DFT results

## MnZrCl6 in R-3
HSE06 hybrid DFT results
calculated smallest direct band-gap energy E_g,dir: 3.99 eV

## C12H16S2 in Pc
r2SCAN+rVV10 results
mean Bader atomic volume of carbon: 9.9 Å^3
mean Bader atomic volume of hydrogen: 6.4 Å^3
mean Bader atomic volume of sulfur: 25.3 Å^3